Computed values

formula & system & functional & remark & sum of the two in-plane components of the infrared intensity per cell [km/mol] \\
\hline
amorphous SiO2 with 4.1 OH per nm² & band of the antisymmetric Si-O stretch of O bonded to two Si (one mode per cell) at the reacting site after the step O-H* + SiMe3(OMe) → O-SiMe2(OMe)* + CH4, 1.5 nm² cell & GGA-PBEsol & not checked against measurements; one small patch, and a learned potential made the glass; the product may have lower forms; rough, from few k-points & 230 \\